Simulation summary

crystal; space group; system; theory; result
ScInS2; R3m; -3.6% biaxial strain in the (0001) plane; r2SCAN; "energy relative to the unstrained cell 22.39 meV/atom; mean in-plane stress, positive in tension -4.515 GPa"
orthorhombic Cu2HgGeS2Te2; Fmm2, no. 42; (010) biaxial strain, ε = -0.8%; PET-OMat-S (machine-learned potential); "energy relative to the unstrained cell 1.049 meV/atom; mean in-plane stress, positive in tension -0.809 GPa"
tetragonal LiZnPO4; I-4, no. 82; +1% strain along the [100] axis, no transverse cell relaxation; r2SCAN; "energy relative to the unstrained cell 0.356 meV/atom; uniaxial stress, positive in tension 0.970 GPa"
Ag2CdGeTe2Se2; C2; -1.5% biaxial strain in the (100) plane; LDA; "energy relative to the unstrained cell 1.555 meV/atom; mean in-plane stress, positive in tension -0.606 GPa"
tetragonal Pt8NiPd; P4/m, no. 83; (001) biaxial strain, ε = -0.8%; EAM (force field); "energy relative to the unstrained cell 1.440 meV/atom; mean in-plane stress, positive in tension -2.001 GPa"
cubic Sr3CaO4; Pm-3m, no. 221; -0.5% [001] uniaxial strain; r2SCAN; "energy relative to the unstrained cell 0.256 meV/atom; uniaxial stress, positive in tension -0.897 GPa"
Ga2Al3N5; I4/mmm; +3.6% shear strain between [110] and [001]; r2SCAN; "energy relative to the unstrained cell 10.14 meV/atom; shear stress 10.31 GPa"
monoclinic Sr2LuWO6; C2/m, no. 12; +2.25% shear, axes [100] and [010]; PET-OMAD-S (machine-learned potential); "energy relative to the unstrained cell 0.570 meV/atom; shear stress 0.498 GPa"